{"formula": "Ti3Pt4Sb4", "sg": "I-42m", "xc": "r²SCAN", "average volume of titanium atoms by Bader partitioning [Å3]": 10.7, "average volume of platinum atoms by Bader partitioning [Å3]": 25.8, "average volume of antimony atoms by Bader partitioning [Å3]": 24.8}
{"formula": "Cl₄Gd₃O₄U", "sg": "Pmm2", "xc": "r2SCAN+U", "average volume of gadolinium atoms by Bader partitioning [Å3]": 15.3, "average volume of uranium atoms by Bader partitioning [Å3]": 19.1, "average volume of oxygen atoms by Bader partitioning [Å3]": 12.1, "average volume of chlorine atoms by Bader partitioning [Å3]": 25.3}
{"formula": "ZnSb2O3Cl2", "sg": "Pnma", "xc": "r2SCAN+rVV10", "average volume of zinc atoms by Bader partitioning [Å3]": 10.7, "average volume of antimony atoms by Bader partitioning [Å3]": 21.3, "average volume of oxygen atoms by Bader partitioning [Å3]": 13.7, "average volume of chlorine atoms by Bader partitioning [Å3]": 28.6}
{"formula": "CuLaO₃", "sg": "P4/mbm", "xc": "r²SCAN", "average volume of lanthanum atoms by Bader partitioning [Å3]": 17.2, "average volume of copper atoms by Bader partitioning [Å3]": 7.0, "average volume of oxygen atoms by Bader partitioning [Å3]": 11.0}
{"formula": "Sn4SiSe6", "sg": "Cc", "xc": "r2SCAN+rVV10", "average volume of tin atoms by Bader partitioning [Å3]": 27.9, "average volume of silicon atoms by Bader partitioning [Å3]": 8.2, "average volume of selenium atoms by Bader partitioning [Å3]": 35.0}
{"formula": "NiS₆Ti₃", "sg": "R3̄", "xc": "r²SCAN", "average volume of nickel atoms by Bader partitioning [Å3]": 10.3, "average volume of titanium atoms by Bader partitioning [Å3]": 8.9, "average volume of sulfur atoms by Bader partitioning [Å3]": 22.5}
{"formula": "HfN₄Sc₂Zr", "sg": "P2/m", "xc": "r²SCAN", "average volume of scandium atoms by Bader partitioning [Å3]": 8.9, "average volume of hafnium atoms by Bader partitioning [Å3]": 10.9, "average volume of zirconium atoms by Bader partitioning [Å3]": 11.1, "average volume of nitrogen atoms by Bader partitioning [Å3]": 13.2}
{"formula": "Bi₂CsKMg₂", "sg": "P4mm", "xc": "r2SCAN+rVV10", "average volume of cesium atoms by Bader partitioning [Å3]": 43.0, "average volume of potassium atoms by Bader partitioning [Å3]": 25.9, "average volume of magnesium atoms by Bader partitioning [Å3]": 8.6, "average volume of bismuth atoms by Bader partitioning [Å3]": 64.6}
{"formula": "CaCu₆Ga₂", "sg": "P4/mmm", "xc": "r²SCAN", "average volume of calcium atoms by Bader partitioning [Å3]": 13.8, "average volume of copper atoms by Bader partitioning [Å3]": 13.5, "average volume of gallium atoms by Bader partitioning [Å3]": 19.1}
{"formula": "Cu₂PdPt", "sg": "P4/mmm", "xc": "r²SCAN", "average volume of palladium atoms by Bader partitioning [Å3]": 15.0, "average volume of platinum atoms by Bader partitioning [Å3]": 17.5, "average volume of copper atoms by Bader partitioning [Å3]": 10.5}
{"formula": "Ru₅Ta₃", "sg": "Pbam", "xc": "r²SCAN", "average volume of tantalum atoms by Bader partitioning [Å3]": 12.6, "average volume of ruthenium atoms by Bader partitioning [Å3]": 16.8}
{"formula": "SbSiTe₃", "sg": "R3̄", "xc": "r2SCAN+rVV10", "average volume of antimony atoms by Bader partitioning [Å3]": 25.7, "average volume of silicon atoms by Bader partitioning [Å3]": 16.4, "average volume of tellurium atoms by Bader partitioning [Å3]": 40.0}
{"formula": "Ba₂Cu₅F₁₄", "sg": "C2/c", "xc": "r2SCAN+U", "average volume of barium atoms by Bader partitioning [Å3]": 23.2, "average volume of copper atoms by Bader partitioning [Å3]": 9.1, "average volume of fluorine atoms by Bader partitioning [Å3]": 13.2}
{"formula": "As₄Ca₃", "sg": "Fdd2", "xc": "r2SCAN+rVV10", "average volume of calcium atoms by Bader partitioning [Å3]": 14.2, "average volume of arsenic atoms by Bader partitioning [Å3]": 32.1}
{"formula": "Ce₂Ir₇", "sg": "R3̄m", "xc": "r²SCAN", "average volume of cerium atoms by Bader partitioning [Å3]": 18.0, "average volume of iridium atoms by Bader partitioning [Å3]": 17.6}
{"formula": "C₈H₁₁BF₄N₆O₂", "sg": "P1̄", "xc": "r2SCAN+rVV10", "average volume of carbon atoms by Bader partitioning [Å3]": 7.5, "average volume of hydrogen atoms by Bader partitioning [Å3]": 3.5, "average volume of boron atoms by Bader partitioning [Å3]": 1.0, "average volume of oxygen atoms by Bader partitioning [Å3]": 17.0, "average volume of nitrogen atoms by Bader partitioning [Å3]": 14.4, "average volume of fluorine atoms by Bader partitioning [Å3]": 15.4}